First-principles data

A vacancy–silicon defect pair (V_{O}–Si_{Ge}) in argutite (GeO₂) (energetically preferred configuration in each charge state) was studied in HSE06 hybrid DFT (remark: not checked against measurements), where its Fermi level above EV at which the stable charge state changes between +2 and 0, for a hydrostatic volume change of -1.5% equals 2.709 eV, its Fermi level above EV at which the stable charge state changes between +2 and 0, for a hydrostatic volume change of +1.5% equals 2.721 eV, its defect level E(+2/0) − Ev, (001) biaxial strain of -2% equals 2.849 eV, its defect level E(+2/0) − Ev, (001) biaxial strain of +2% equals 2.629 eV, its CTL (+2/0) referenced to the valence band edge at -1% strain, uniaxial loading along [100] equals 2.737 eV and its CTL (+2/0) referenced to the valence band edge at +1% strain, uniaxial loading along [100] equals 2.705 eV.

Ti on Hf's site next to interstitial Li in monoclinic HfO2 (space group P21/c) (in its lowest form at each charge) was studied in HSE06 hybrid DFT (remark: the supercell may bias an open shell's anisotropy; not checked against measurements), where its Fermi level above EV at which the stable charge state changes between +1 and 0, for a hydrostatic volume change of -1.5% equals 3.389 eV, its Fermi level above EV at which the stable charge state changes between +1 and 0, for a hydrostatic volume change of +1.5% equals 3.341 eV, its defect level E(+1/0) − Ev, (001) biaxial strain of -2% equals 3.604 eV, its defect level E(+1/0) − Ev, (001) biaxial strain of +2% equals 3.180 eV, its CTL (+1/0) referenced to the valence band edge at -1% strain, uniaxial loading along [100] equals 3.397 eV and its CTL (+1/0) referenced to the valence band edge at +1% strain, uniaxial loading along [100] equals 3.300 eV.

A hafnium–boron defect pair (Hf_{Si}–B_{Si}) in alpha-quartz SiO₂ (space group No. 154) (energetically preferred configuration in each charge state) was studied in HSE06 hybrid DFT (remark: the supercell may bias an open shell's anisotropy; not checked against measurements), where its Fermi level above EV at which the stable charge state changes between 0 and -1, for a hydrostatic volume change of -1.5% equals 2.047 eV, its Fermi level above EV at which the stable charge state changes between 0 and -1, for a hydrostatic volume change of +1.5% equals 2.033 eV, its defect level E(0/-1) − Ev, (001) biaxial strain of -2% equals 2.103 eV, its (0/-1) charge transition level above the VBM at -1% strain under uniaxial stress along [100], most favorable defect orientation equals 2.054 eV and its (0/-1) charge transition level above the VBM at +1% strain under uniaxial stress along [100], most favorable defect orientation equals 2.011 eV.

A silicon–carbon defect pair (Si_{Al}–C_{O}) in alpha-Al₂O₃ (energetically preferred configuration in each charge state) was studied in HSE06 hybrid DFT (remark: the supercell may bias an open shell's anisotropy; not checked against measurements), where its Fermi level above EV at which the stable charge state changes between 0 and -1, for a hydrostatic volume change of -1.5% equals 4.826 eV, its Fermi level above EV at which the stable charge state changes between 0 and -1, for a hydrostatic volume change of +1.5% equals 4.723 eV, its defect level E(0/-1) − Ev, (001) biaxial strain of -2% equals 4.842 eV, its defect level E(0/-1) − Ev, (001) biaxial strain of +2% equals 4.504 eV, its (0/-1) charge transition level above the VBM at -1% strain under uniaxial stress along [100], most favorable defect orientation equals 4.771 eV and its (0/-1) charge transition level above the VBM at +1% strain under uniaxial stress along [100], most favorable defect orientation equals 4.722 eV.